DFT results

| crystal | symmetry | method | result |
|---|---|---|---|
| ScTiRuO₆ | P3̄1c | DFT (r2SCAN) | quadrupole coupling size (Ti) 7.12 MHz; highest NQR line (Ti) 1.53 MHz; field gradient Vzz (Ru) 0.31 ×10²¹ V/m²; field gradient's asymmetry (Ru) 0.47; quadrupole coupling size (Ru) 3.50 MHz; highest NQR line (Ru) 1.01 MHz |
| MnPt₆Zn | P4/mmm | DFT (r2SCAN) | shear modulus 84.1 GPa; Young's modulus 225 GPa; Poisson ratio 0.34; density 18.1 g/cm³; hydrostatic bulk modulus 231 GPa; universal anisotropy index 0.37 |
| Sr₂SnBiP | P2₁/m | r2SCAN+rVV10 | band centre from the valence band top (filled shells, Bi 6p) -1.88 eV; electrons per atom (filled shells, P 3p) 4.6; band centre from the valence band top (filled shells, P 3p) -1.93 eV |
| K2AsP2 | Fmmm | hybrid DFT (HSE06) | theoretical band gap 1.15 eV |
| FeTiO₃ (iron titanium trioxide) | Cmcm | r2SCAN+U | mean spins with what they induce (Fe) 4 μB |
| Ba₈V₇O₂₂ | C2/m | r2SCAN+U | bulk over shear modulus 2.15; longitudinal sound speed 5.36 km/s; transverse sound speed 2.87 km/s; mean sound speed 3.21 km/s; Debye temperature 387 K; minimum lattice thermal conductivity 1.0 W/(m K) |
| Cr3Ir5 | Amm2 | DFT (r2SCAN) | states at the Fermi level per eV per atom of its element (Cr 3d) 0.65; states at the Fermi level per eV per atom of its element (Ir 5d) 0.46 |
| ordered NiPSe₁.₅S₁.₅ | P1 | r2SCAN+rVV10 | mean Bader basin volume (Ni) 11.1 Å³; mean Bader basin volume (P) 12.9 Å³; mean Bader basin volume (Se) 26.5 Å³; mean Bader basin volume (S) 24.3 Å³ |
| ordered SrIn₁.₅Al₀.₅ | Cm | DFT (r2SCAN) | elastic constant (C46) 2.1 GPa |
| PtO₂N₂ | R3̄m | r2SCAN+rVV10 | distance to the next valence band 1.13 eV |
| PtF₄ (platinum(IV) fluoride) | Fdd2 | DFT (r2SCAN) | gap slope with pressure 23.8 meV/GPa; theoretical gap slope with log volume -0.86 eV; theoretical least direct gap slope with log volume -0.95 eV; hydrostatic bulk modulus 35.9 GPa |
| Sc11Co4Al9 | Cmmm | DFT (r2SCAN) | formation energy -0.47 eV per atom |
| B2 YbIr | - | DFT (r2SCAN) | plasma frequency 5.35 eV; rms Fermi velocity 3.24 ×10⁵ m/s; resistivity times mean free path 9.53 ×10⁻¹⁶ Ω m²; spin polarisation of current 51 % |
| Ti₂PdCu₂Zn₂ | R3̄m | DFT (r2SCAN) | quadrupole coupling size (Pd) 11.0 MHz; highest NQR line (Pd) 3.18 MHz; field gradient Vzz (Cu) 1.14 ×10²¹ V/m²; field gradient's asymmetry (Cu) 0.04; quadrupole coupling size (Cu) 6.06 MHz; highest NQR line (Cu) 3.03 MHz |
| CaMoSiO5 | C2/c | r2SCAN+U | electron density of states mass 3.9 m_e; effective density of conduction states at 300 K 2e+20 per cm³; distance to the next conduction band of its spin 1.05 eV; hole mass 1.2 m_e; hole density of states mass 8.8 m_e; effective density of valence states at 300 K 6.6e+20 per cm³ |
| TiNiRuIr | Pmmm | DFT (r2SCAN) | shear modulus 132 GPa; Young's modulus 340 GPa; Poisson ratio 0.29; density 12.5 g/cm³; hydrostatic bulk modulus 265 GPa; universal anisotropy index 0.93 |
| CsTl₂TeSe | P2₁/m | r2SCAN+rVV10 | states at Fermi level with spin-orbit coupling 0.16 per eV per atom |
| ZnMn₂O₄ (zinc manganese oxide) | I4₁/a | r2SCAN+U | quadrupole coupling size (Mn) 21.7 MHz; highest NQR line (Mn) 5.96 MHz; field gradient Vzz (O) -4.23 ×10²¹ V/m²; field gradient's asymmetry (O) 0.49; quadrupole coupling size (O) 2.62 MHz; highest NQR line (O) 0.752 MHz |
| TaWMo | I4mm | DFT (r2SCAN) | shear modulus 125 GPa; Young's modulus 324 GPa; Poisson ratio 0.30; density 15.6 g/cm³; hydrostatic bulk modulus 267 GPa; universal anisotropy index 0.09 |
| Ti₅S₂ | C2/c | DFT (r2SCAN) | formation energy -0.97 eV per atom |
| Cs₅Rb₂Au₅ | C2/m | DFT (r2SCAN) | field gradient Vzz (Rb) -1.42 ×10²¹ V/m²; field gradient's asymmetry (Rb) 0.96; quadrupole coupling size (Rb) 4.60 MHz; highest NQR line (Rb) 2.62 MHz |
| BiGaAl2S6 | C2/c | DFT (r2SCAN) | r2SCAN gap without the coupling 2.47 eV |
| Ti₂RuPd | P4/mmm | DFT (r2SCAN) | interband ε2 (0.5 eV) 51; interband ε2 (0.75 eV) 37; interband ε2 (1 eV) 24; interband ε2 (1.25 eV) 18; interband ε2 (1.5 eV) 14; interband ε2 (2 eV) 18 |
| La₅Si₃O | P6₃/mcm | DFT (r2SCAN) | states at the Fermi level per eV per atom of its element (La 5d) 0.74; states at the Fermi level per eV per atom of its element (La 4f) 0.058; states at the Fermi level per eV per atom of its element (Si 3p) 0.12; states at the Fermi level per eV per atom of its element (O 2p) 0.034 |